Calculated properties

## HfCl2I2 in P2/c
HSE06+D3 results
calculated Eg: 3.44 eV

## CoFeCrSi in F-43m
SCAN results
calculated Eg: 0.00 eV

## AlGa5P2As4 in R3, +1.2% uniaxial strain along [1-100]
DFT-PBEsol results
calculated Eg: 0.72 eV

## 1T-VSe2, +0.8% biaxial strain in the (0001) plane
PBEsol+DMFT results
calculated Eg: 0.00 eV